DFT results

- single Cu adatom at a B-type step on Cu(111) with Sb in every other edge site: r2SCAN+rVV10 (remark: the adatom is metastable, as it's lower once it enters or rearranges the surface; the added element's arrangement is assumed) energy at the step's foot relative to the terrace -0.487 eV